Task: estimate the DFT (r2SCAN) result for Ag2HgGeS4 (#121).
Answer: m*_DOS (electrons) 0.12 m_0, conduction band effective density of states Nc at 300 K 1.1e+18 cm^-3, spacing of the two lowest CBs 2.43 eV, valence-band hole effective mass 0.95 m_0, density of states effective mass of holes 1.9 m_0 and effective density of states in the valence band at 300 K 6.8e+19 cm^-3

Q: What does r2SCAN+rVV10 give for C11H12N6O3 (Cc)?
A: The m*_DOS (electrons) is 6.6 m_0, the conduction band effective density of states Nc at 300 K is 4.3e+20 cm^-3, the spacing of the two lowest CBs is 0.02 eV, the valence-band hole effective mass is 4.9 m_0, the density of states effective mass of holes is 7.7 m_0 and the effective density of states in the valence band at 300 K is 5.4e+20 cm^-3.

Task: estimate the r2SCAN+U result for Na2NiAlF7 (sodium nickel aluminum fluoride) (#74).
Answer: m*_DOS (electrons) 34 m_0, conduction band effective density of states Nc at 300 K 4.9e+21 cm^-3, energy separation to the next conduction band of the same spin 0.05 eV, valence-band hole effective mass 5.4 m_0, density of states effective mass of holes 10 m_0 and effective density of states in the valence band at 300 K 8.3e+20 cm^-3

Q: What does r2SCAN+U give for SrCaMnO4 (strontium calcium manganese oxide) (#107)?
A: The m*_DOS (electrons) is 1.5 m_0, the conduction band effective density of states Nc at 300 K is 4.8e+19 cm^-3, the energy separation to the next conduction band of the same spin is 1.02 eV, the valence-band hole effective mass is 1.9 m_0, the density of states effective mass of holes is 3.6 m_0 and the effective density of states in the valence band at 300 K is 1.7e+20 cm^-3.

Task: estimate the r2SCAN+rVV10 result for C16H38N4O4 (#2).
Answer: m*_DOS (electrons) 4.3 m_0, conduction band effective density of states Nc at 300 K 2.2e+20 cm^-3, spacing of the two lowest CBs 0.16 eV, valence-band hole effective mass 43 m_0, density of states effective mass of holes 18 m_0 and effective density of states in the valence band at 300 K 1.9e+21 cm^-3

Task: estimate the DFT (r2SCAN) result for YBiO4 (yttrium bismuth oxide) (#14).
Answer: m*_DOS (electrons) 0.45 m_0, conduction band effective density of states Nc at 300 K 7.5e+18 cm^-3, spacing of the two lowest CBs 1.25 eV, valence-band hole effective mass 5.1 m_0, density of states effective mass of holes 7.6 m_0 and effective density of states in the valence band at 300 K 5.2e+20 cm^-3

Task: estimate the DFT (r2SCAN) result for Ca3C3Cl2 (#63).
Answer: m*_DOS (electrons) 0.89 m_0, conduction band effective density of states Nc at 300 K 2.1e+19 cm^-3, spacing of the two lowest CBs 0.48 eV, valence-band hole effective mass 1.7 m_0, density of states effective mass of holes 2.3 m_0 and effective density of states in the valence band at 300 K 8.8e+19 cm^-3

Q: What does r2SCAN+rVV10 give for iodine heptafluoride (#41)?
A: The m*_DOS (electrons) is 1.2 m_0, the conduction band effective density of states Nc at 300 K is 3.3e+19 cm^-3, the spacing of the two lowest CBs is 0.49 eV, the valence-band hole effective mass is 17 m_0, the density of states effective mass of holes is 34 m_0 and the effective density of states in the valence band at 300 K is 5.1e+21 cm^-3.

Q: What does r2SCAN+rVV10 give for Sr4PbCl10 (strontium lead chloride) (#87)?
A: The m*_DOS (electrons) is 4.8 m_0, the conduction band effective density of states Nc at 300 K is 2.6e+20 cm^-3, the spacing of the two lowest CBs is 0.00 eV, the valence-band hole effective mass is 2.9 m_0, the density of states effective mass of holes is 4.5 m_0 and the effective density of states in the valence band at 300 K is 2.4e+20 cm^-3.

Q: What does r2SCAN+rVV10 give for Li3TlTiS4 (P-43m)?
A: The m*_DOS (electrons) is 5.0 m_0, the conduction band effective density of states Nc at 300 K is 2.8e+20 cm^-3, the spacing of the two lowest CBs is 0.25 eV, the valence-band hole effective mass is 4.6 m_0, the density of states effective mass of holes is 16 m_0 and the effective density of states in the valence band at 300 K is 1.6e+21 cm^-3.

Q: What does DFT (r2SCAN) give for Rb2CrPu3O12 (rubidium chromium plutonium oxide) (#12)?
A: The m*_DOS (electrons) is 2.1 m_0, the conduction band effective density of states Nc at 300 K is 7.8e+19 cm^-3, the energy separation to the next conduction band of the same spin is 0.08 eV, the exchange splitting between the conduction band minima of the two spin channels is 0.71 eV, the valence-band hole effective mass is 4.0 m_0 and the density of states effective mass of holes is 3.1 m_0.

Q: What does r2SCAN+rVV10 give for C10H13CuN3O7 (#2)?
A: The m*_DOS (electrons) is 21 m_0, the conduction band effective density of states Nc at 300 K is 2.4e+21 cm^-3, the energy separation to the next conduction band of the same spin is 0.00 eV, the exchange splitting between the conduction band minima of the two spin channels is 0.89 eV, the density of states effective mass of holes is 19 m_0 and the effective density of states in the valence band at 300 K is 2e+21 cm^-3.

Task: estimate the DFT (r2SCAN) result for CuScSnS3 (copper scandium tin sulfide) (#63).
Answer: m*_DOS (electrons) 2.5 m_0, conduction band effective density of states Nc at 300 K 1e+20 cm^-3, spacing of the two lowest CBs 0.32 eV, valence-band hole effective mass 0.62 m_0, density of states effective mass of holes 0.64 m_0 and effective density of states in the valence band at 300 K 1.3e+19 cm^-3

Q: What does DFT (r2SCAN) give for Li3PtIn3O8 (lithium platinum indium oxide) (#166)?
A: The m*_DOS (electrons) is 0.58 m_0, the conduction band effective density of states Nc at 300 K is 1.1e+19 cm^-3, the spacing of the two lowest CBs is 1.09 eV, the valence-band hole effective mass is 6.1 m_0, the density of states effective mass of holes is 8.5 m_0 and the effective density of states in the valence band at 300 K is 6.2e+20 cm^-3.

Task: estimate the DFT (r2SCAN) result for KF4 (P4/mbm).
Answer: m*_DOS (electrons) 2.5 m_0, conduction band effective density of states Nc at 300 K 9.6e+19 cm^-3, spacing of the two lowest CBs 0.00 eV, valence-band hole effective mass 7.5 m_0, density of states effective mass of holes 10 m_0 and effective density of states in the valence band at 300 K 8.2e+20 cm^-3

Task: estimate the r2SCAN+rVV10 result for C7H5N3O2 (#2).
Answer: m*_DOS (electrons) 2.5 m_0, conduction band effective density of states Nc at 300 K 9.8e+19 cm^-3, spacing of the two lowest CBs 0.06 eV, valence-band hole effective mass 3.7 m_0, density of states effective mass of holes 4.4 m_0 and effective density of states in the valence band at 300 K 2.3e+20 cm^-3

Q: What does r2SCAN+U give for MnTiMoO6 (manganese titanium molybdenum oxide) (#102)?
A: The m*_DOS (electrons) is 1.1 m_0, the conduction band effective density of states Nc at 300 K is 2.8e+19 cm^-3, the energy separation to the next conduction band of the same spin is 0.29 eV, the exchange splitting between the conduction band minima of the two spin channels is 1.19 eV, the valence-band hole effective mass is 4.6 m_0 and the density of states effective mass of holes is 5.8 m_0.

Q: What does r2SCAN+rVV10 give for Cs3PCl7 (#127)?
A: The m*_DOS (electrons) is 5.6 m_0, the conduction band effective density of states Nc at 300 K is 3.3e+20 cm^-3, the energy separation to the next conduction band of the same spin is 0.00 eV, the valence-band hole effective mass is 17 m_0, the density of states effective mass of holes is 13 m_0 and the effective density of states in the valence band at 300 K is 1.1e+21 cm^-3.

Task: estimate the r2SCAN+rVV10 result for Tl3Y2SbSe6 (#12).
Answer: m*_DOS (electrons) 0.28 m_0, conduction band effective density of states Nc at 300 K 3.6e+18 cm^-3, spacing of the two lowest CBs 0.92 eV, valence-band hole effective mass 0.41 m_0, density of states effective mass of holes 0.42 m_0 and effective density of states in the valence band at 300 K 6.9e+18 cm^-3

Q: What does r2SCAN+rVV10 give for Cs3NpBr6 (cesium neptunium bromide) (#14)?
A: The m*_DOS (electrons) is 15 m_0, the conduction band effective density of states Nc at 300 K is 1.5e+21 cm^-3, the energy separation to the next conduction band of the same spin is 0.00 eV, the exchange splitting between the conduction band minima of the two spin channels is 0.78 eV, the density of states effective mass of holes is 13 m_0 and the effective density of states in the valence band at 300 K is 1.2e+21 cm^-3.

Task: estimate the DFT (r2SCAN) result for Mg3PN (#127).
Answer: m*_DOS (electrons) 0.52 m_0, conduction band effective density of states Nc at 300 K 9.5e+18 cm^-3, spacing of the two lowest CBs 0.00 eV, valence-band hole effective mass 0.57 m_0, density of states effective mass of holes 0.97 m_0 and effective density of states in the valence band at 300 K 2.4e+19 cm^-3

Task: estimate the DFT (r2SCAN) result for NaLiGe2F6 (C2/c).
Answer: m*_DOS (electrons) 2.0 m_0, conduction band effective density of states Nc at 300 K 7e+19 cm^-3, spacing of the two lowest CBs 0.09 eV, valence-band hole effective mass 3.8 m_0, density of states effective mass of holes 5.6 m_0 and effective density of states in the valence band at 300 K 3.4e+20 cm^-3

Q: What does r2SCAN+U give for manganese metavanadate (#15)?
A: The m*_DOS (electrons) is 4.7 m_0, the conduction band effective density of states Nc at 300 K is 2.5e+20 cm^-3, the energy separation to the next conduction band of the same spin is 0.00 eV, the exchange splitting between the conduction band minima of the two spin channels is 0.14 eV, the valence-band hole effective mass is 7.3 m_0 and the density of states effective mass of holes is 4.0 m_0.

Q: What does DFT (r2SCAN) give for AcGeIrO6 (#163)?
A: The m*_DOS (electrons) is 29 m_0, the conduction band effective density of states Nc at 300 K is 3.8e+21 cm^-3, the energy separation to the next conduction band of the same spin is 0.00 eV, the valence-band hole effective mass is 2.8 m_0, the density of states effective mass of holes is 5.0 m_0 and the effective density of states in the valence band at 300 K is 2.8e+20 cm^-3.